Crystal	Space group	Theory	Remark	Result
K₂RbH₂F	I4/mmm, #139	DFT-PBEsol	without LO-TO splitting	highest phonon wavenumber at q = 0 (without LO–TO splitting) 737 1/cm
Bi₄SSe₅	C2/m, #12	DFT-r2SCAN	-	cell volume per atom 30.7 Å3/atom